DFT results

According to HSE06, RbSnInBr5Cl (P1) (remark: doubtful: the cells may differ in a second way, such as a distortion that only some of them made, so their differences needn't come from the stated change) has a mean atomic volume of 38.6 Å³ per atom.